Relaxed structures from a DFT study of these cases:
- an N dangling bond (backed by two Si and one Ga) with O in place of the N near the interface of Si3N4 on the polar faces of Al0.25Ga0.75N
- an N dangling bond (backed by two Si and one Ga) near the interface of Si3N4 on the polar faces of Al0.25Ga0.75N

They can include metastable forms and reference structures, such as a clean host or a free molecule. Learned potentials proposed many of the starting structures, and made any amorphous part.

A periodic cell (Al20Ga55H20N145OSi50, charge +1, net moment 1 μB), relaxed in HSE06:
291
Lattice="11.4786 0 0 -0.4415 11.4701 0 -0.3003 -0.2072 23.7841" pbc="T T T"
H 7.293 10.31 0.022
N 10.201 1.205 0.473
N 0.042 6.635 0.536
N 9.177 4.413 0.681
N 6.993 1.982 0.804
N 3.835 2.717 0.837
N 0.754 3.526 0.838
N 6.091 5.028 0.771
N 2.126 8.901 0.847
N 10.565 9.683 0.828
N 4.307 11.079 0.772
N 8.307 7.373 0.923
N 5.246 8.042 0.919
N 1.639 0.417 0.959
N 3.102 5.807 0.97
N 7.472 10.421 1.008
Ga 8.745 2.5 1.244
Ga 10.142 7.86 1.335
Al 9.253 10.97 1.317
Ga 6.542 0.275 1.424
Ga 3.365 0.895 1.438
Al 0.408 1.68 1.356
Ga 5.69 3.192 1.402
Ga 10.955 4.875 1.396
Ga 7.836 5.575 1.446
Ga 1.79 7.053 1.377
Al 0.841 10.19 1.424
Ga 2.581 4.096 1.462
Al 4.765 6.27 1.46
Ga 6.989 8.631 1.547
Ga 3.903 9.33 1.496
N 9.229 10.934 3.235
N 0.36 1.755 3.273
N 8.794 2.513 3.254
N 10.967 4.845 3.31
N 10.104 7.838 3.296
N 0.863 10.073 3.332
N 6.529 0.202 3.374
N 3.496 0.953 3.386
N 5.663 3.319 3.363
N 2.577 4.051 3.41
N 7.827 5.545 3.371
N 4.829 6.326 3.381
N 1.734 7.11 3.375
N 3.899 9.319 3.423
N 6.95 8.611 3.455
Ga 1.688 0.444 3.912
Ga 10.1 1.238 3.937
Ga 7 2.01 3.925
Ga 9.206 4.284 3.947
Al 3.042 5.826 3.918
Ga 10.548 9.645 3.928
Ga 3.905 2.751 3.99
Ga 0.804 3.518 3.962
Al 6.09 5.053 3.977
Ga -0.032 6.606 3.992
Ga 8.333 7.34 3.977
Al 5.218 8.077 4.015
Al 2.141 8.851 3.997
Ga 7.456 10.431 3.967
Ga 4.347 11.139 4.033
N 1.696 0.453 5.89
N 10.099 1.218 5.892
N 6.99 1.951 5.906
N 3.897 2.743 5.939
N 0.776 3.537 5.922
N 9.255 4.294 5.9
N 6.108 5.036 5.867
N 2.999 5.835 5.851
N -0.03 6.553 5.945
N 8.337 7.355 5.916
N 5.194 8.123 5.898
N 2.166 8.844 5.902
N 10.536 9.644 5.882
N 7.424 10.447 5.922
N 4.37 11.12 5.987
Al 6.549 0.202 6.525
Ga 0.386 1.729 6.547
Ga 8.768 2.492 6.501
Ga 5.672 3.251 6.527
Ga 2.569 4.045 6.515
Al 10.985 4.796 6.518
Ga 7.879 5.553 6.489
Ga 4.772 6.315 6.508
Al 1.723 7.086 6.489
Ga 10.115 7.867 6.529
Ga 6.977 8.638 6.503
Al 3.895 9.356 6.522
Ga 0.831 10.137 6.539
Ga 9.211 10.909 6.539
Ga 3.454 0.951 6.555
N 6.537 0.2 8.435
N 8.767 2.492 8.448
N 10.993 4.781 8.419
N 7.832 5.546 8.428
N 1.729 7.08 8.387
N 3.923 9.317 8.418
N 3.424 0.983 8.524
N 0.417 1.689 8.522
N 5.635 3.273 8.505
N 2.611 3.996 8.489
N 4.822 6.306 8.476
N 10.107 7.9 8.475
N 6.944 8.615 8.453
N 0.845 10.175 8.515
N 9.21 10.903 8.496
Ga 9.201 4.301 9.02
Al 6.113 5.037 9.024
Ga -0.04 6.593 9.021
Ga 8.317 7.352 9.01
Al 5.222 8.078 9.027
Ga 10.092 1.222 9.103
Ga 7.001 1.977 9.057
Al 3.892 2.735 9.074
Ga 0.836 3.502 9.114
Ga 3.022 5.803 9.084
Ga 2.152 8.846 9.103
Ga 7.428 10.396 9.085
Ga 4.312 11.118 9.064
Al 1.712 0.436 9.154
Ga 10.559 9.682 9.183
N 9.197 4.304 10.945
N 6.137 5.008 10.934
N -0.019 6.629 10.949
N 8.342 7.373 10.921
N 5.206 8.058 10.922
N 10.07 1.283 11.049
N 7.054 1.968 11.048
N 3.911 2.739 11.002
N 4.268 11.026 11.012
N 1.675 0.43 11.07
N 0.823 3.483 11.128
N 2.968 5.816 11.062
N 2.173 8.786 11.077
N 7.423 10.402 11.058
N 10.552 9.742 11.207
Ga 5.697 3.224 11.441
Ga 10.963 4.856 11.525
Ga 6.461 0.161 11.596
Al 0.354 1.688 11.641
Al 8.802 2.572 11.579
Ga 7.879 5.615 11.581
Ga 4.787 6.254 11.564
Ga 10.095 7.891 11.598
Ga 6.98 8.582 11.561
Al 3.92 9.241 11.596
Ga 3.456 0.919 11.714
Ga 2.609 4.02 11.708
Al 1.661 7.059 11.676
Ga 9.13 11.017 11.752
Ga 0.933 10.1 11.855
H 0.264 1.525 13.226
H 3.55 1.075 13.276
N 6.116 0.138 13.434
N 8.979 2.94 13.375
N 10.777 5.198 13.45
N 6.96 8.246 13.445
N 8.066 5.765 13.496
N 5.005 6.035 13.479
N 9.986 7.809 13.492
N 1.401 7.105 13.56
N 4.05 8.641 13.553
N 3.011 4.242 13.709
N 9.025 0.017 13.815
N 1.558 9.798 13.816
O 5.447 3.063 13.867
H -0.042 4.532 13.871
Si 9.132 4.556 13.931
Si 8.39 7.404 14.007
H 4.263 9.565 13.958
Si -0.23 6.83 14.115
Si 5.485 7.579 14.051
H 0.472 2.678 14.312
Si 4.68 4.579 14.29
Si 2.373 8.324 14.324
H 9.318 10.99 14.369
Si 5.7 1.448 14.501
Si 6.963 11.233 14.498
Si 8.872 1.745 14.571
N 0.551 3.428 15.01
Si 0.901 10.601 15.106
N 7.309 1.424 15.201
Si 2.133 3.957 15.216
N 1.543 0.808 15.363
N 10.68 10.666 15.53
N 9.197 4.319 15.6
N 3.333 2.806 15.706
N 8.457 7.866 15.71
N 4.686 0.556 15.766
N 10.13 1.855 15.768
N 5.684 7.658 15.756
N 6.571 10.196 15.77
N -0.392 6.8 15.867
Si 10.611 3.48 16.038
N 4.754 4.832 15.992
N 2.807 8.048 16.014
Si -0.08 0.817 16.139
Si 3.033 1.205 16.114
H 9.009 5.105 16.206
N 1.961 5.308 16.274
Si 7.029 8.608 16.285
N 1.282 10.03 16.744
Si 9.797 7.595 16.751
Si 4.375 7.959 16.751
Si 5.272 10.904 16.773
Si 4.545 3.359 16.885
H 6.443 2.104 16.964
Si 0.479 5.785 17.023
Si 3.464 5.425 17.081
Si -0.366 10.21 17.151
N 4.233 9.613 17.353
N 11.079 4.238 17.47
Si 2.505 9.178 17.451
N 5.694 2.38 17.605
H 6.817 6.06 17.696
N 2.599 1.399 17.759
N 10.293 8.928 17.786
N -0.13 0.327 17.859
N 9.404 6.444 17.947
N 6.842 0.141 18.032
N 4.074 6.731 17.962
N 7.072 8.79 17.999
H 2.038 0.653 18.146
N 3.482 4.022 18.061
N 0.601 6.774 18.447
H 8.743 2.164 18.551
Si 7.933 6.005 18.655
Si 7.367 10.38 18.731
Si 2.672 2.743 18.81
Si 10.068 3.909 18.914
Si 5.905 1.289 19.031
N 9.666 2.228 18.968
N 8.361 4.444 19.207
Si 10.567 6.534 19.238
N 2.116 8.861 19.183
Si 10.372 0.701 19.276
N 8.979 10.692 19.345
Si 10.106 9.315 19.488
Si 6.505 8.144 19.57
Si 4.282 6.301 19.692
N 4.983 -0.054 19.814
N 1.305 3.046 19.831
Si 1.605 7.285 19.796
N 10.94 4.998 19.934
N 3.832 2.302 19.969
N 5.423 4.917 20.028
N 2.567 5.879 20.124
N 7.498 6.877 20.1
N 4.898 7.946 20.127
N 6.406 2.497 20.236
N 9.893 7.794 20.174
N 6.645 9.771 20.17
N 2.142 0.339 20.343
Si 7.111 4.069 20.304
N -0.023 9.905 20.431
Si 1.721 10.082 20.42
Si 1.13 4.675 20.477
Si 4.901 3.378 20.622
Si 3.774 0.742 20.658
Si 4.786 9.755 20.659
Si 1.129 1.61 20.911
N 10.992 0.946 20.997
H -0.381 10.714 20.952
Si 8.69 7.388 21.326
N 0.696 7.375 21.401
H 0.15 8.234 21.352
N 3.14 9.908 21.516
Si 7.264 10.105 21.772
N 8.376 0.288 22.018
N 7.348 4.338 22.04
N 0.776 4.839 22.187
N 9.546 6.04 22.213
N 8.197 8.754 22.179
H 7.571 0.838 22.336
N 4.067 0.951 22.333
N 4.507 3.652 22.272
N 5.532 10.162 22.255
Si 9.813 1.263 22.381
N 1.669 2.306 22.396
N 10.111 3.043 22.383
H 5.46 6.145 22.401
Si -0.167 6.248 22.499
Si 8.959 4.414 22.694
Si 5.762 4.757 22.802
Si 4.052 10.839 22.809
Si 3.422 2.42 22.902
Si 0.369 3.357 22.899
H 1.893 8.682 23.612
H 10.219 9.458 23.59
H 7.952 7.326 23.698
H 4.976 7.882 23.684

A periodic cell (Al20Ga55H20N145OSi50), relaxed in HSE06:
291
Lattice="11.4786 0 0 -0.4415 11.4701 0 -0.3003 -0.2072 23.7841" pbc="T T T"
H 7.276 10.348 0.022
N 10.198 1.202 0.477
N 0.042 6.632 0.529
N 9.175 4.408 0.675
N 6.991 1.986 0.805
N 3.832 2.718 0.827
N 0.752 3.523 0.834
N 6.09 5.03 0.755
N 2.123 8.908 0.845
N 10.563 9.688 0.826
N 4.306 11.081 0.774
N 8.306 7.378 0.914
N 5.243 8.049 0.91
N 1.637 0.423 0.965
N 3.1 5.812 0.963
N 7.468 10.431 1.008
Ga 8.744 2.503 1.24
Ga 10.142 7.862 1.324
Al 9.25 10.976 1.316
Ga 6.534 0.283 1.427
Ga 3.365 0.9 1.435
Al 0.404 1.684 1.358
Ga 5.686 3.199 1.392
Ga 2.579 4.098 1.45
Ga 10.953 4.876 1.386
Ga 7.834 5.578 1.431
Al 4.766 6.275 1.444
Ga 1.787 7.057 1.367
Al 0.838 10.197 1.423
Ga 6.988 8.639 1.536
Ga 3.901 9.336 1.495
N 9.226 10.95 3.234
N 0.356 1.769 3.275
N 8.791 2.529 3.25
N 10.963 4.859 3.301
N 10.103 7.853 3.286
N 0.86 10.09 3.332
N 6.524 0.219 3.376
N 3.493 0.969 3.386
N 5.659 3.337 3.354
N 2.575 4.066 3.401
N 7.826 5.56 3.358
N 4.827 6.344 3.367
N 1.731 7.127 3.365
N 6.949 8.628 3.445
N 3.897 9.337 3.421
Ga 1.686 0.461 3.914
Ga 10.094 1.256 3.938
Ga 6.998 2.03 3.921
Ga 9.202 4.3 3.944
Al 3.041 5.844 3.908
Ga 10.544 9.659 3.925
Ga 3.903 2.771 3.987
Ga 0.801 3.537 3.958
Al 6.089 5.072 3.967
Ga -0.034 6.621 3.986
Ga 8.331 7.355 3.967
Al 5.217 8.094 4.006
Al 2.138 8.866 3.992
Ga 7.453 10.448 3.965
Ga 4.343 11.159 4.036
N 2.996 5.866 5.838
N 1.693 0.482 5.897
N 10.091 1.249 5.892
N 6.986 1.981 5.895
N 3.894 2.772 5.935
N 0.772 3.567 5.914
N 9.25 4.318 5.896
N 6.107 5.067 5.854
N -0.034 6.578 5.937
N 8.336 7.382 5.903
N 5.193 8.153 5.885
N 2.163 8.871 5.893
N 10.534 9.669 5.876
N 7.422 10.476 5.918
N 4.366 11.154 5.994
Al 6.553 0.239 6.524
Ga 0.376 1.764 6.545
Ga 8.756 2.521 6.515
Ga 5.674 3.284 6.527
Ga 2.564 4.079 6.511
Al 10.979 4.823 6.52
Ga 7.876 5.582 6.489
Ga 4.771 6.346 6.504
Al 1.718 7.114 6.486
Ga 10.111 7.892 6.53
Ga 6.977 8.664 6.497
Al 3.893 9.382 6.513
Ga 0.828 10.16 6.536
Ga 9.212 10.936 6.537
Ga 3.451 0.99 6.562
N 6.544 0.249 8.432
N 10.986 4.814 8.417
N 7.834 5.586 8.42
N 1.721 7.125 8.377
N 6.947 8.653 8.439
N 3.919 9.356 8.405
N 0.403 1.733 8.516
N 8.742 2.527 8.461
N 5.637 3.323 8.486
N 2.604 4.043 8.472
N 4.82 6.356 8.459
N 10.105 7.933 8.471
N 0.842 10.207 8.509
N 9.217 10.938 8.487
N 3.421 1.034 8.557
Ga 9.192 4.338 9.033
Al 6.109 5.085 9.034
Ga -0.042 6.625 9.029
Ga 8.313 7.387 9.02
Al 5.226 8.124 9.028
Ga 4.336 11.144 9.023
Al 1.678 0.472 9.119
Ga 10.074 1.262 9.106
Ga 6.968 2.031 9.12
Al 3.907 2.825 9.077
Ga 0.838 3.547 9.131
Ga 3.019 5.85 9.085
Ga 2.154 8.881 9.113
Ga 7.435 10.432 9.076
Ga 10.556 9.71 9.189
N 6.125 5.089 10.901
N 8.346 7.42 10.928
N 5.215 8.155 10.912
N 10.059 1.32 11.046
N 3.913 2.82 11.002
N 9.181 4.337 10.954
N 2.962 5.872 11.023
N -0.02 6.663 10.952
N 7.443 10.443 11.025
N 4.272 11.089 10.996
N 1.67 0.472 11.069
N 7.007 2.01 11.104
N 0.815 3.522 11.124
N 2.187 8.838 11.08
N 10.567 9.777 11.208
Ga 3.468 1.012 11.313
Ga 10.953 4.888 11.54
Ga 6.485 0.178 11.625
Al 0.334 1.744 11.643
Al 8.771 2.603 11.588
Ga 7.849 5.658 11.587
Ga 4.779 6.34 11.551
Ga 10.1 7.92 11.618
Ga 6.991 8.637 11.578
Al 3.932 9.304 11.636
Ga 5.698 3.353 11.682
Al 1.67 7.094 11.679
Ga 2.589 4.106 11.807
Ga 9.139 11.045 11.751
Ga 0.94 10.122 11.884
H 0.256 1.484 13.21
N 8.952 2.935 13.385
N 4.905 6.274 13.438
N 5.67 11.112 13.405
O 5.611 3.653 13.498
N 10.777 5.197 13.462
N 8.074 5.8 13.489
N 1.382 7.173 13.547
N 9.998 7.829 13.509
N 7.003 8.343 13.476
H 4.493 1.613 13.58
N 4.032 8.764 13.574
N 2.941 4.32 13.659
N 9.043 -0.039 13.791
N 1.566 9.848 13.816
H -0.042 4.527 13.884
Si 9.105 4.559 13.936
H 4.214 9.707 13.942
Si 8.399 7.423 14.018
Si 5.474 7.714 14.048
Si 4.592 4.753 14.133
Si -0.219 6.834 14.121
H 0.442 2.631 14.301
Si 2.383 8.353 14.319
H 9.366 10.971 14.335
Si 5.494 0.923 14.431
Si 8.762 1.693 14.531
Si 7.002 11.015 14.455
N 7.153 1.274 14.984
N 0.553 3.362 15.011
Si 2.193 3.876 15.112
Si 0.884 10.594 15.125
N 1.5 0.793 15.39
N 10.662 10.626 15.544
N 9.186 4.313 15.599
N 10.042 1.813 15.747
N 3.382 2.676 15.672
N 8.472 7.826 15.732
N 4.604 0.277 15.824
N 5.687 7.654 15.76
N 4.689 4.816 15.897
N -0.378 6.77 15.873
N 6.638 10.143 15.857
Si 10.593 3.434 16.005
N 2.81 8.047 16.01
Si -0.14 0.795 16.13
Si 3.007 1.135 16.166
H 9.039 5.102 16.211
N 1.947 5.215 16.262
Si 7.048 8.543 16.332
Si 4.555 3.309 16.769
Si 9.82 7.562 16.759
Si 4.37 7.889 16.761
N 1.288 10.014 16.76
Si 5.275 10.779 16.841
H 6.381 1.954 16.865
Si 3.455 5.351 17.037
Si 0.493 5.714 17.005
Si -0.365 10.188 17.164
N 5.68 2.291 17.527
N 11.051 4.183 17.456
Si 2.512 9.139 17.456
N 4.259 9.499 17.455
H 6.811 6.043 17.708
N 2.579 1.327 17.802
N 10.31 8.897 17.802
N -0.163 0.306 17.86
N 4.055 6.658 17.948
N 3.534 3.958 18.025
N 9.405 6.416 17.952
N 7.095 8.727 18.042
N 6.848 0.085 18.054
H 1.982 0.617 18.195
N 0.605 6.717 18.44
H 8.731 2.125 18.536
Si 7.935 5.982 18.657
Si 2.691 2.714 18.783
Si 7.375 10.328 18.751
Si 10.057 3.87 18.898
Si 5.9 1.263 18.996
N 9.637 2.191 18.989
N 8.355 4.415 19.195
Si 10.572 6.49 19.232
N 2.099 8.823 19.193
Si 10.356 0.669 19.283
N 8.98 10.649 19.371
Si 10.114 9.277 19.5
Si 6.499 8.094 19.595
Si 4.271 6.255 19.668
N 4.979 -0.083 19.814
N 1.316 3.016 19.818
Si 1.603 7.241 19.784
N 10.932 4.952 19.93
N 3.82 2.275 19.976
N 5.425 4.89 20.028
N 2.563 5.834 20.122
N 7.501 6.833 20.12
N 4.89 7.897 20.134
N 6.397 2.473 20.203
N 9.902 7.753 20.177
N 6.637 9.727 20.188
Si 7.105 4.041 20.287
N 2.138 0.3 20.367
Si 1.719 10.044 20.431
Si 1.129 4.638 20.462
N -0.026 9.874 20.454
Si 4.897 3.351 20.604
Si 3.772 0.716 20.653
Si 4.783 9.723 20.657
Si 1.133 1.589 20.901
N 10.991 0.926 21
H -0.382 10.69 20.964
Si 8.697 7.355 21.326
H 0.16 8.206 21.349
N 0.702 7.343 21.398
N 3.142 9.873 21.527
Si 7.265 10.07 21.779
N 8.379 0.257 22.027
N 7.348 4.304 22.029
N 0.776 4.814 22.178
N 9.549 6.012 22.215
N 8.205 8.722 22.186
H 7.571 0.809 22.333
N 4.067 0.93 22.331
N 4.512 3.63 22.262
N 5.532 10.134 22.265
Si 9.814 1.244 22.376
N 1.667 2.285 22.393
N 10.107 3.022 22.384
H 5.467 6.13 22.381
Si -0.164 6.224 22.488
Si 8.958 4.392 22.683
Si 5.764 4.741 22.78
Si 4.053 10.82 22.806
Si 3.421 2.404 22.889
Si 0.368 3.338 22.892
H 1.893 8.693 23.609
H 10.218 9.465 23.588
H 7.953 7.345 23.689
H 4.971 7.899 23.675

A periodic cell (Al20Ga55H20N145OSi50), relaxed in HSE06:
291
Lattice="11.4786 0 0 -0.4415 11.4701 0 -0.3003 -0.2072 23.7841" pbc="T T T"
H 7.291 10.316 0.017
N 10.197 1.203 0.47
N 0.038 6.633 0.531
N 9.173 4.411 0.675
N 6.99 1.981 0.8
N 3.831 2.716 0.83
N 0.75 3.524 0.833
N 6.089 5.028 0.764
N 2.122 8.901 0.843
N 10.561 9.683 0.824
N 4.304 11.076 0.767
N 8.304 7.373 0.917
N 5.242 8.042 0.913
N 1.635 0.417 0.955
N 3.099 5.807 0.962
N 7.469 10.421 1.003
Ga 8.743 2.499 1.239
Ga 10.139 7.859 1.33
Al 9.249 10.971 1.314
Ga 6.537 0.275 1.42
Ga 3.362 0.894 1.431
Al 0.404 1.68 1.352
Ga 5.686 3.192 1.395
Ga 10.951 4.874 1.39
Ga 7.833 5.574 1.44
Ga 1.786 7.051 1.371
Al 0.837 10.19 1.42
Ga 2.578 4.095 1.455
Al 4.762 6.269 1.453
Ga 6.986 8.632 1.542
Ga 3.899 9.33 1.492
N 8.79 2.515 3.25
N 9.225 10.936 3.232
N 0.356 1.756 3.269
N 10.962 4.846 3.304
N 10.1 7.84 3.291
N 0.859 10.074 3.328
N 6.525 0.203 3.368
N 3.492 0.953 3.379
N 5.66 3.32 3.355
N 2.574 4.053 3.402
N 7.824 5.546 3.364
N 4.825 6.327 3.374
N 1.73 7.111 3.368
N 6.946 8.612 3.45
N 3.896 9.32 3.418
Ga 1.685 0.446 3.911
Ga 10.096 1.241 3.937
Ga 6.996 2.011 3.924
Ga 9.201 4.286 3.946
Al 3.039 5.827 3.916
Ga 10.544 9.646 3.927
Ga 3.901 2.753 3.986
Ga 0.801 3.52 3.96
Al 6.087 5.054 3.972
Ga -0.036 6.607 3.989
Ga 8.329 7.341 3.975
Al 5.214 8.077 4.012
Al 2.137 8.852 3.994
Ga 7.451 10.433 3.967
Ga 4.343 11.141 4.032
N 2.996 5.838 5.845
N 1.692 0.457 5.886
N 10.094 1.223 5.89
N 6.985 1.954 5.899
N 3.892 2.746 5.929
N 0.772 3.541 5.915
N 9.25 4.297 5.897
N 6.105 5.038 5.859
N -0.034 6.555 5.939
N 8.332 7.357 5.911
N 5.19 8.125 5.892
N 2.162 8.848 5.896
N 10.531 9.648 5.878
N 7.419 10.451 5.919
N 4.366 11.125 5.983
Al 6.545 0.208 6.529
Ga 8.761 2.495 6.507
Ga 5.665 3.254 6.53
Ga 2.566 4.047 6.519
Al 10.981 4.798 6.52
Ga 7.872 5.554 6.493
Ga 4.77 6.316 6.511
Al 1.72 7.089 6.488
Ga 10.11 7.87 6.531
Ga 6.973 8.641 6.504
Al 3.892 9.36 6.521
Ga 0.828 10.141 6.541
Ga 9.207 10.913 6.541
Ga 3.45 0.959 6.559
Ga 0.382 1.734 6.55
N 6.533 0.21 8.435
N 8.757 2.497 8.449
N 10.989 4.784 8.415
N 7.825 5.548 8.429
N 1.724 7.087 8.378
N 6.941 8.621 8.449
N 3.919 9.322 8.412
N 3.42 0.992 8.522
N 0.412 1.696 8.519
N 5.628 3.277 8.493
N 2.608 4 8.481
N 4.823 6.308 8.471
N 10.102 7.905 8.472
N 0.84 10.181 8.511
N 9.205 10.909 8.493
Ga 9.197 4.306 9.025
Al 6.106 5.031 9.041
Ga -0.042 6.597 9.023
Ga 8.311 7.355 9.013
Al 5.218 8.082 9.027
Ga 10.086 1.229 9.105
Ga 6.984 1.991 9.079
Al 3.89 2.748 9.098
Ga 0.839 3.509 9.129
Ga 3.018 5.808 9.09
Ga 2.149 8.85 9.105
Ga 7.422 10.403 9.088
Ga 4.306 11.125 9.067
Al 1.709 0.445 9.156
Ga 10.555 9.688 9.188
N 9.193 4.31 10.946
N 6.129 4.995 10.942
N -0.022 6.635 10.946
N 8.338 7.376 10.92
N 5.206 8.068 10.916
N 10.063 1.289 11.046
N 3.902 2.752 11.006
N 2.961 5.832 11.038
N 4.261 11.034 11.007
N 1.669 0.438 11.066
N 7.042 1.978 11.061
N 0.818 3.489 11.127
N 2.17 8.798 11.072
N 7.419 10.408 11.055
N 10.548 9.749 11.206
Ga 10.965 4.859 11.529
Ga 6.453 0.167 11.597
Al 0.35 1.697 11.641
Al 8.793 2.578 11.581
Ga 5.676 3.221 11.551
Ga 7.864 5.615 11.586
Ga 4.776 6.256 11.564
Ga 10.093 7.894 11.6
Ga 6.976 8.586 11.564
Al 3.919 9.249 11.597
Ga 3.45 0.944 11.713
Al 1.663 7.064 11.674
Ga 2.6 4.049 11.789
Ga 9.123 11.025 11.756
Ga 0.935 10.111 11.86
H 0.246 1.491 13.22
H 3.553 1.06 13.28
N 6.093 0.123 13.431
N 8.981 2.945 13.374
N 6.966 8.257 13.446
N 10.79 5.201 13.452
N 8.082 5.772 13.492
N 5.035 6.043 13.457
N 1.384 7.148 13.545
N 9.986 7.817 13.492
N 4.053 8.65 13.547
N 2.951 4.276 13.661
N 9.006 0.024 13.813
O 5.432 3.054 13.778
N 1.569 9.825 13.812
H -0.024 4.537 13.876
Si 9.142 4.561 13.93
Si 8.392 7.409 14.003
Si 5.49 7.57 14.039
H 4.269 9.574 13.952
Si -0.224 6.838 14.111
Si 4.563 4.593 14.226
H 0.452 2.655 14.304
Si 2.373 8.338 14.312
H 9.298 10.997 14.367
Si 5.652 1.448 14.482
Si 6.941 11.241 14.495
Si 8.851 1.754 14.572
N 0.555 3.396 15.005
Si 2.171 3.913 15.125
Si 0.899 10.607 15.105
N 7.277 1.435 15.182
N 1.534 0.808 15.38
N 10.675 10.661 15.526
N 9.206 4.316 15.596
N 3.363 2.761 15.722
N 5.684 7.657 15.748
N 8.458 7.865 15.707
N 4.677 0.52 15.772
N 10.11 1.846 15.773
N 6.573 10.197 15.77
N 4.718 4.824 15.949
N -0.392 6.794 15.863
Si 10.622 3.467 16.025
N 2.803 8.049 16.003
Si -0.089 0.815 16.134
Si 3.03 1.194 16.141
H 9.025 5.099 16.206
N 1.948 5.264 16.25
Si 7.027 8.606 16.275
Si 9.798 7.587 16.743
Si 4.369 7.942 16.74
N 1.278 10.023 16.743
Si 5.264 10.889 16.768
H 6.426 2.087 16.947
Si 4.532 3.349 16.861
Si 3.443 5.401 17.048
Si 0.491 5.761 17.003
Si -0.371 10.204 17.144
Si 2.505 9.168 17.44
N 4.235 9.593 17.361
N 11.071 4.224 17.467
N 5.692 2.377 17.599
H 6.808 6.055 17.693
N 2.592 1.368 17.788
N 10.293 8.921 17.783
N -0.143 0.318 17.858
N 9.398 6.437 17.939
N 4.057 6.71 17.943
N 6.842 0.132 18.03
N 7.073 8.784 17.993
N 3.492 4.022 18.068
H 2.037 0.63 18.191
N 0.601 6.757 18.436
H 8.756 2.151 18.504
Si 7.928 5.999 18.647
Si 7.364 10.371 18.725
Si 2.671 2.741 18.798
Si 10.064 3.9 18.904
Si 5.907 1.287 19.015
N 9.653 2.218 18.974
N 8.356 4.437 19.201
Si 10.566 6.522 19.223
N 2.11 8.853 19.179
Si 10.365 0.691 19.271
N 8.974 10.681 19.349
Si 10.105 9.305 19.482
Si 6.498 8.134 19.557
Si 4.271 6.286 19.665
N 4.98 -0.056 19.811
N 1.298 3.039 19.826
Si 1.601 7.274 19.784
N 10.932 4.989 19.93
N 3.812 2.304 19.982
N 5.422 4.913 20.029
N 2.561 5.872 20.124
N 7.495 6.872 20.093
N 4.892 7.935 20.111
N 6.397 2.49 20.233
N 9.894 7.783 20.166
N 6.638 9.76 20.164
Si 7.104 4.062 20.295
N 2.138 0.327 20.357
N -0.027 9.896 20.432
Si 1.718 10.07 20.418
Si 1.125 4.668 20.466
Si 4.894 3.375 20.614
Si 4.782 9.747 20.648
Si 3.77 0.74 20.652
Si 1.127 1.606 20.904
H -0.384 10.708 20.949
N 10.988 0.941 20.995
Si 8.688 7.381 21.314
H 0.146 8.227 21.346
N 0.693 7.369 21.397
N 3.139 9.894 21.514
Si 7.261 10.095 21.763
N 8.373 0.279 22.016
N 7.345 4.331 22.034
N 0.771 4.833 22.18
N 9.541 6.035 22.209
N 8.197 8.747 22.173
N 5.53 10.153 22.25
H 7.567 0.828 22.331
N 4.066 0.944 22.33
N 4.506 3.648 22.269
Si 9.81 1.258 22.372
N 1.666 2.301 22.393
N 10.106 3.038 22.38
H 5.46 6.144 22.395
Si -0.171 6.243 22.489
Si 8.956 4.41 22.686
Si 5.761 4.754 22.792
Si 4.051 10.831 22.8
Si 3.42 2.416 22.893
Si 0.366 3.353 22.893
H 1.89 8.682 23.607
H 10.213 9.458 23.586
H 7.951 7.328 23.691
H 4.972 7.884 23.678
